Crystal & Space group & System & Method & Remark & Ionization potential (IP) [eV] \\
\hline
ZrPt2Se4Te2 & Cm, No. 8 & freestanding sheet, thickness 1 layer & r2SCAN+rVV10+SOC & doubtful & 4.91 \\